Calculated properties

rhombohedral PdAu (R-3m, rhombohedral), Pt on the Au site, 1 in 16 by DFT (PBE) (remark: doubtful) => density of states within about 0.4 eV of the Fermi level 0.682 states/eV per atom
monoclinic W3Mo5N8 (Cm, monoclinic), Mn on the W site (site 1 of 3), 1 in 6 by r2SCAN meta-GGA (remark: doubtful: it includes the strain energy of another functional's geometry) => substitution energy 0.41 eV
tetragonal IrO2 (P42/mnm, tetragonal), (110) face, 12.6 Å film by r²SCAN+D3(BJ) => work function 6.03 eV
monoclinic SnGe3O8 (P2, monoclinic), neutral Ge monovacancy (site 1 of 3), 24-atom cell by HSE06@PBE => calculated widest gap near the Fermi level 1.568 eV, calculated gap between filled and empty levels 1.550 eV, net spin moment of the cell 4 μB, largest spin moment on one atom 0.399 μB
monoclinic Pt2SSe2Te (Cm, monoclinic), neutral Te monovacancy, 36-atom cell, from the pure elements by DFT (PBEsol) => defect formation energy 1.90 eV
triclinic Sn2SiGeO8 (P1, triclinic) by DFT-LDA (remark: doubtful) => hole mass (harmonic mean over directions) 4.493 m_e
orthorhombic PtMo3Se8 (Pmm2, orthorhombic), neutral Se monovacancy (site 1 of 4), 24-atom cell by rev-vdW-DF2 => density of states within about 0.4 eV of the Fermi level 0.292 states/eV per atom
w-AlN, C on the N site, under +2.4% of biaxial strain in the (0001) plane, 1 in 24 by DFT (PBE) => calculated widest gap near the Fermi level 3.061 eV, calculated gap between filled and empty levels 0.491 eV; vs expt.: undoped AlN (P63mc): band gap = 6.02 eV